Q: What does LDA give for Fe substituting for Cu in stannite Cu2ZnGeS4 (I-42m) (1 in 10)?
A: The M_tot per cell is 3.074 μ_B and the maximum spin magnetic moment on a single atom is 2.539 μ_B.

Task: estimate the PBEsol result for a (100)-oriented monoclinic VAlO3 surface (P21/m) (thickness t = 19.6 Å) (remark: not the ground state).
Answer: surface formation energy 1.4 J/m^2

Q: What does PBEsol give for a neutral Sr-site vacancy (V_Sr) (next to 6 Au and 6 Ga) in trigonal Sr3Mg2Au4Ga2 (P-3m1) (44-site supercell, all Δμ = 0 relative to the elemental phases)?
A: The formation energy E_f is 3.2 eV.

Task: estimate the PBEsol+D3(BJ) result for a neutral K interstitial in KHg2AlS4 (I222) (32-atom cell, from the pure elements) (remark: doubtful: it includes the strain energy of another functional's geometry).
Answer: formation energy E_f -1.3 eV

Task: estimate the PBEsol result for neutral N in an interstitial position (N_i) in tetragonal Ti2NbZn (I4/mmm) (36 atoms per supercell).
Answer: electronic density of states near the Fermi level (within about 0.4 eV) 0.969 states/eV per atom

Q: What does PBEsol give for tetragonal MgPd14Sb (P4/mmm)?
A: The electronic density of states near the Fermi level (within about 0.4 eV) is 1.148 states/eV per atom.

Task: estimate the PET-MAD-S 1.6 (machine-learned potential) result for a neutral Ag-site vacancy (V_Ag) (next to 10 Ag and 2 Al) in monoclinic Ag7Al (C2/m) (silver-rich, 32 atoms/cell).
Answer: formation energy E_f 0.8 eV

Task: estimate the PBEsol result for Li on the vanadium site (Li_V) in C15 Laves phase TaV2 (1 of 16 replaced).
Answer: substitutional energy 1.8 eV

Task: estimate the optB86b-vdW result for neutral O in an interstitial position (O_i) in orthorhombic Cd6Se5Te (Pmm2) (24-site supercell, all Δμ = 0 relative to the elemental phases) (remark: doubtful: it includes the strain energy of another functional's geometry).
Answer: formation energy E_f -0.3 eV

Task: estimate the LDA result for tetragonal Ca2AuGa (P4/mmm) (remark: doubtful: it includes the strain energy of another functional's geometry).
Answer: formation energy -0.6 eV/atom

Task: estimate the HISS+SOC result for a (100)-oriented tetragonal Zr4RhGe surface (I422) (thickness t = 6.5 Å).
Answer: calculated band-gap energy 0.0 eV

Task: estimate the PBEsol result for triclinic Pt10SeS7 (P1).
Answer: formation energy -0.4 eV/atom

Q: What does r2SCAN give for a (110)-oriented orthorhombic CsAu2P surface (Cmcm) (thickness t = 8.7 Å)?
A: The calculated band-gap energy is 0.8 eV.

Q: What does r2SCAN give for Hf substituting for Ta in LiCu2TaSe4 (P-42m) (1 in 4)?
A: The calculated widest DOS gap near the Fermi level E_F is 1.784 eV and the calculated highest occupied to lowest unoccupied eigenvalue gap is 0.000 eV.

Q: What does r2SCAN give for a neutral Mg-on-Al antisite (site 1 of 2) in MgHf12Al3 (P4/mmm) (32-atom cell)?
A: The mean radial displacement of the defect's first coordination shell (positive outward) is 0.030 angstrom and the maximum host-atom displacement is 0.046 angstrom.

Q: What does PBEsol give for a (110)-oriented tetragonal Ti5Co4Al surface (P4/mmm) (thickness t = 4.1 Å)?
A: The electronic density of states near the Fermi level (within about 0.2 eV) is 0.972 states/eV per atom and the maximum spin magnetic moment on a single atom is 0.000 μ_B.

Q: What does HSE06 give for a neutral Ga-on-In antisite defect (Ga_In) in tetragonal InGa3P2As2 (P-4m2) (32 atoms per supercell)?
A: The calculated widest DOS gap near the Fermi level E_F is 1.500 eV and the calculated highest occupied to lowest unoccupied eigenvalue gap is 1.500 eV.

Q: What does PBEsol give for a (100)-oriented tetragonal CaCu2GeS4 surface (I-42m) (thickness t = 14.5 Å)?
A: The surface formation energy is 0.7 J/m^2.

Task: estimate the HSE12 result for a thin (111)-oriented layer of Cr2Pt6B (about 14 Å thick, orientation given in the ordered crystal's axes, with vanadium in place of the outermost chromium).
Answer: magnetization M 0.7 μ_B/atom

Q: What does HISS give for a thin (100)-oriented layer of Co2Ge (t ≈ 7 Å, outermost Co atoms replaced with Ir)?
A: The calculated band-gap energy is 0.0 eV.

Q: What does HISS+SOC give for a (100)-oriented orthorhombic ZrAu3 surface (Pmmn) (thickness t = 9.6 Å)?
A: The calculated band-gap energy is 0.0 eV.

Task: estimate the PBEsol result for Sb on the Ta site (Sb_Ta) in γ′-TaCo3 (doped with 25% antimony).
Answer: electronic density of states near the Fermi level (within about 0.4 eV) 1.179 states/eV per atom

Q: What does r2SCAN give for Ga on the W site (Ga_W) in monoclinic SrWO4 (C2/c) (1 of 4 replaced)?
A: The unit cell dimension a is 7.676 angstrom, the b is 12.00 angstrom, the c-axis lattice parameter is 5.428 angstrom, the mean dopant-site bond length (CN = 4) is 1.845 angstrom and the relative variation of the volume per atom is 0.582 %.

Q: What does PBEsol give for a neutral P-on-In antisite defect (P_In) (site 5 of 7) in orthorhombic In7N2PAs4 (Imm2) (28-site supercell, all Δμ = 0 relative to the elemental phases)?
A: The formation energy E_f is 0.3 eV.